Calculated properties

a-HfO2 with an OH site density of 6.7 sites/nm², reaction [C2H5O]* + Ru(EtCp)2 → EtCp* + [C2H5O]Ru(EtCp) (Ru(EtCp)2 = bis(ethylcyclopentadienyl)ruthenium) at a full inhibitor layer of ethanol (bound by EtOH + OH* → C2H5O* + H2O; 5.9 per nm²), less one molecule per cell,, supercell area of 1.19 nm² | HSE06-D3(BJ)//r²SCAN+rVV10 (remark: not checked against measurements; from a constrained structure, not a true saddle; one patch of a glass that a learned potential made) | transition-state energy relative to the separated reactants: 4.78 eV | transition-state energy relative to the adsorbed state: 5.76 eV
clean (0001) facet of Ru, reaction [C6H13S]* + HfCl4 → Cl* + [C6H13S]HfCl3* at a full inhibitor layer of hexanethiol (bound by HexSH → C6H13S* + ½ H2; 5.7 per nm²), less one molecule per cell,, supercell area of 1.57 nm² | optB88-vdW//r²SCAN+rVV10 (remark: not checked against measurements; the top may be a constrained point on the way into the layer) | transition-state energy relative to the separated reactants: 0.12 eV
amorphous Si3N4 film surface with NH2 and NH site densities of 4.3 and 4.3 nm⁻², respectively, reaction RuO4 → RuO4* (in which the surface's Si-N bond parts) at a full inhibitor layer of CF3COOH (bound by CF3COOH + NH2* → C2O2F3* + NH3; 3.4 per nm²), less one molecule per cell,, supercell area of 1.16 nm² | HSE06-D3(BJ)//r²SCAN+rVV10 (remark: not checked against measurements; a lower path may exist; a structure isn't fully relaxed; from a constrained structure, not a true saddle; its edge-sharing tetrahedra may be unusually reactive; one patch of a glass that a learned potential made; the slab has a lower form) | transition-state energy relative to the separated reactants: 3.50 eV | transition-state energy relative to the adsorbed state: 4.10 eV | shift of the transition-state energy by the inhibitor, inhibited less uninhibited surface, each at its best site: 2.95 eV
methylated a-SiO2 (SiOCH model) with 2.8 Si-CH3 and 1.4 OH per nm², reaction Ru(chd)(CO)3 → Ru(chd)(CO)2* + CO (Ru(chd)(CO)3 = tricarbonyl(1,3-cyclohexadiene)ruthenium) at a full inhibitor layer of bis(dimethylamino)dimethylsilane (bound by SiMe2(NMe2)2 + H* → SiC4H12N* + C2H7N; 0.7 per nm²), supercell area of 1.45 nm² | HSE06-D3(BJ)//r²SCAN+rVV10 (remark: not checked against measurements; a spectator ligand has slipped on or left its metal; from a constrained structure, not a true saddle; one patch of a glass that a learned potential made; the constraint may raise the top; the slab may have a lower form; the true top may be higher) | transition-state energy relative to the separated reactants: 1.59 eV | transition-state energy relative to the adsorbed state: 2.29 eV | shift of the transition-state energy by the inhibitor, inhibited less uninhibited surface, each at its best site: 0.67 eV
clean (110) facet of W, reaction Hf(NMe2)4 → Hf(NMe2)3* + NMe2* (Hf(NMe2)4 = tetrakis(dimethylamido)hafnium) at a full inhibitor layer of diethyl sulfide (bound by Et2S → C2H5S* + C2H5*; 2.7 per nm²), supercell area of 1.48 nm² | r²SCAN+rVV10 (remark: not checked against measurements; the inhibitors move aside, over an unknown barrier) | transition-state energy relative to the separated reactants: 1.73 eV | transition-state energy relative to the adsorbed state: 2.50 eV | shift of the transition-state energy by the inhibitor, inhibited less uninhibited surface, each at its best site: 5.31 eV | ΔE, separated reactants → adsorbed products: 1.13 eV
a-Al2O3 with an OH site density of 7.2 sites/nm², reaction O-H* + Hf(NMe2)4 → O-Hf(NMe2)3* + HNMe2 (Hf(NMe2)4 = tetrakis(dimethylamido)hafnium) at a full inhibitor layer of bis(dimethylamino)dimethylsilane (bound by SiMe2(NMe2)2 + H* → SiC4H12N* + C2H7N; 1.8 per nm²), supercell area of 1.11 nm² | rev-vdW-DF2//r²SCAN+rVV10 (remark: not checked against measurements; one patch of a glass that a learned potential made; the slab has a lower form; the top may be a constrained point on the way into the layer) | transition-state energy relative to the separated reactants: 0.00 eV | transition-state energy relative to the adsorbed state: 0.55 eV
pristine (100) surface of TiN, reaction Mo(MeCp)(CO)2(NO) → O* + C8H7MoNO2* (Mo(MeCp)(CO)2(NO) = dicarbonyl(methylcyclopentadienyl)(nitrosyl)molybdenum) at a full inhibitor layer of acetic acid (bound by AcOH → C2H3O2* + ½ H2; 5.6 per nm²), less one molecule per cell,, supercell area of 1.78 nm² | optB88-vdW//r²SCAN+rVV10 (remark: not checked against measurements) | transition-state energy relative to the separated reactants: -0.88 eV | shift of the transition-state energy by the inhibitor, inhibited less uninhibited surface, each at its best site: 1.24 eV
bare Cu(111), reaction [C6H4N3]* + Ru(tmm)(CO)3 → [C6H4N3]Ru(tmm)(CO)2* + CO (Ru(tmm)(CO)3 = tricarbonyl(trimethylenemethane)ruthenium) at a full inhibitor layer of benzotriazole (bound by benzotriazole → C6H4N3* + ½ H2; 4.7 per nm²), less one molecule per cell,, 1.48 nm² cell | r²SCAN+rVV10 (remark: not checked against measurements) | transition-state energy relative to the separated reactants: 1.43 eV | transition-state energy relative to the adsorbed state: 2.00 eV | ΔE, separated reactants → adsorbed products: 0.26 eV | reaction energy between isolated reactants and isolated products: 1.22 eV